Simulation summary

With HSE, we obtain for Cd2Mg3ZnS6 (Cm) an E_f of -1.21 eV atom⁻¹.
Calculations on Rh6As3P (Fmm2) with vdW-DF-cx (remark: doubtful: it includes the strain energy of another functional's geometry) yield an E_f of -0.40 eV atom⁻¹.
Calculations on TiNbSiGe (No. 25) with GGA-PBEsol yield an E_f of -0.45 eV atom⁻¹.
Calculations on zirconium chromium nitride (ZrCrN) (No. 129) with MACE-MPA-0 (machine-learned potential) yield an E_f of -1.10 eV atom⁻¹.
With DFT-LDA, we obtain for CaMg2Sb2 (P-3m1) (remark: doubtful: it includes the strain energy of another functional's geometry) an E_f of -0.75 eV atom⁻¹.
Calculations on lanthanum iron germanide (La3FeGe) (No. 99) with RPA@r2SCAN yield an E_f of 0.03 eV atom⁻¹.
Calculations on HfZrSbN (No. 187) with MACE-MPA-0 (machine-learned potential) yield an E_f of -1.08 eV atom⁻¹.
Calculations on strontium iron oxide (Sr3Fe2O5) (No. 71) with r²SCAN yield an E_f of -2.37 eV atom⁻¹.
With DFT-LDA, we obtain for ordered Cs0.5Rb0.5KAuSb (No. 6) (remark: doubtful: it includes the strain energy of another functional's geometry) an E_f of -0.47 eV atom⁻¹.
Calculations on lithium gold telluride (LiAuTe) (No. 216) with mBEEF yield an E_f of -0.72 eV atom⁻¹.
Calculations on niobium zirconium titanium nitride (NbZr3Ti2N6) (No. 164) with r2SCAN+SOC yield an E_f of -1.77 eV atom⁻¹.
Calculations on potassium cadmium bromide (K2CdBr4) (No. 12) with PBEsol+D3 (remark: doubtful: it includes the strain energy of another functional's geometry) yield an E_f of -1.58 eV atom⁻¹.
Calculations on Cd3Al2Te6 (R3) with GGA-PBEsol yield an E_f of -0.37 eV atom⁻¹.
Calculations on potassium lithium iridium bromide (K2LiIrBr6) (No. 164) with TM yield an E_f of -1.31 eV atom⁻¹.
With optB88-vdW, we obtain for ordered Sr0.5Ca0.5RuSi0.75Ge0.25 (No. 107) (remark: doubtful: it includes the strain energy of another functional's geometry) an E_f of -0.59 eV atom⁻¹.
As measured, Sr3As2 (phase not stated) has a formation enthalpy of -147.3 kcal/mol, or -1.278 eV/atom (298 K). Calculations on Sr3As2 (P-3m1) with PBEsol+D3 (remark: doubtful: it includes the strain energy of another functional's geometry) yield an E_f of -1.25 eV atom⁻¹.
With r2SCAN+SOC, we obtain for ordered SnSe0.5S1.5 (No. 166) an E_f of -0.48 eV atom⁻¹.
Calculations on intermetallic SrHfAu2 (No. 123) with HSE yield an E_f of -0.50 eV atom⁻¹.
Calculations on ordered Ba0.5Sr0.5TiN2 (No. 82) with r²SCAN yield an E_f of -1.47 eV atom⁻¹.
With PET-OMAD-S (machine-learned potential), we obtain for ScLiZnAl (F-43m) an E_f of -0.30 eV atom⁻¹.
With HSE, we obtain for intermetallic Au5AgAl (No. 123) (remark: doubtful: it includes the strain energy of another functional's geometry) an E_f of -0.14 eV atom⁻¹.
Calculations on niobium vanadium chloride (NbVCl6) (No. 139) with GGA-PBEsol (remark: not the ground state) yield an E_f of -1.14 eV atom⁻¹.
With HSE, we obtain for Sr2RuAgSi2 (P-4m2) (remark: doubtful: it includes the strain energy of another functional's geometry) an E_f of -0.30 eV atom⁻¹.
With HSE, we obtain for sodium gold hafnium telluride (NaAu3HfTe4) (No. 215) (remark: doubtful: it includes the strain energy of another functional's geometry) an E_f of -0.57 eV atom⁻¹.